Simulation summary

At the HSEsol level, hexagonal K1 Sc1 Te2 [P6₃/mmc, #194] shows a wavenumber of the lowest-lying optical phonon at the Brillouin zone centre (negative if imaginary) of 31.84 cm⁻¹.
At the OFR2 level, tetragonal Ga1 V1 Zr1 [P4/nmm, #129] shows an E_form of -0.42 eV/atom.
According to PBEsol, orthorhombic C4 Mo1 Ta3 [Pmmm, #47] has a DOS within ~0.2 eV of EF of 0.390 states/eV per atom, a G_Hill of 217.3 GPa, a Hill Young's modulus EH of 539.0 GPa, a VRH Poisson's ratio of 0.240, a longitudinal sound velocity vl (polycrystalline) of 6.924 km s⁻¹ and a polycrystalline shear wave velocity of 4.049 km s⁻¹.
According to r2SCAN, Sc2Te2Se [Cc] (remark: doubtful) has a me* of 0.92 m0.
At the PBEsol level, hexagonal Au1 La1 Pb1 [P6₃mc, #186] shows an atomic volume of 26.3 Å³/atom.
According to HSE12s+SOC, Pd2NiIn4 [R-3m] (on the lattice of Pd2NiSn4) has a DOS within ~0.2 eV of EF of 0.393 states/eV per atom.
At the PBEsol level, tetragonal Ag1 Ga1 Mg2 S4 [I4̄2m, #121] (remark: without LO-TO splitting) shows a highest phonon wavenumber at q = 0 (without LO–TO splitting) of 354 cm⁻¹.
According to rSCAN, Mg2LiTlSe4 [Cm] has a calculated direct band gap of 0.860 eV.
According to MACE-MPA-0 (machine-learned potential), trigonal Cu3 Ga2 Ir4 [P3̄m1, #164] has an elastic constant C44 of 59.27 GPa, a VRH Poisson's ratio of 0.371, a longitudinal sound velocity vl (polycrystalline) of 4.496 km s⁻¹, a polycrystalline shear wave velocity of 2.038 km s⁻¹ and a θD^el of 286.8 K.
At the HSE06 level, tetragonal Gd1 O1 Sb1 Ta1 [P4/nmm, #129] shows a DOS within ~0.2 eV of EF of 0.360 states/eV per atom, a spin polarization near EF of 63.56 % and a maximum local spin moment of 6.876 μ_B.
At the r2SCAN+SOC level, Pt3Pd3GeSi2 [P-62m] shows a DOS within ~0.2 eV of EF of 0.184 states/eV per atom.
At the PET-OMat-S (machine-learned potential) level, tetragonal Mg2 P1 Rb2 Sb1 [P4mm, #99] shows an elastic constant C44 of 10.99 GPa, a VRH Poisson's ratio of 0.219, a longitudinal sound velocity vl (polycrystalline) of 3.510 km s⁻¹, a polycrystalline shear wave velocity of 2.106 km s⁻¹ and a θD^el of 220.5 K.